Simulation summary

r²SCAN+rVV10 gives a parallel bilayer of PtSe2 on ZrS2 with its upper layer shifted 7/12 of the cell's long diagonal from AbC CaB stacking (sites lettered from the bottom, anions in capitals, strained to a common lattice, AbC AbC is at 1/3) (remark: not checked against measurements) a relative energy with respect to AbC AbC stacking of 22.02 meV per unit cell, a spacing of the atomic planes bounding the van der Waals gap of 3.173 Å and an electrostatic potential of the top vacuum region relative to the bottom one of 61.7 mV.
rev-vdW-DF2 gives a 0°-aligned SnS2 bilayer with AbC-BcA stacking order (bottom-up stacking notation, uppercase anions) (remark: not checked against measurements; sensitive to the choice of valence shells) a relative energy with respect to AbC AbC stacking of 16.07 meV per unit cell and a spacing of the atomic planes bounding the van der Waals gap of 3.038 Å.